Computed values

monoclinic (P21/c) HfO2 with Ca on 6.25% of the cation sites and W on 6.25% of the cation sites, stress-free, one quasi-random Hf28Ca2W2O64 cell by r2SCAN+rVV10 → effective CN of Ca 6.7, average length of bonds to Ca 2.277 Å, effective CN of Hf 6.6, average length of bonds to Hf 2.123 Å, effective CN of W 6.3, average length of bonds to W 1.972 Å